First-principles data

AcInO3 (#62)
functional: HSE06
formation energy: -2.57 eV/atom

LaFe2P2 (I4/mmm)
functional: PBEsol
formation energy: -1.08 eV/atom